Crystal; Space group; Functional; Computed E_gap [eV]
Ta5Nb6Pd intermetallic; No. 71; hybrid DFT (HSE06); 0.0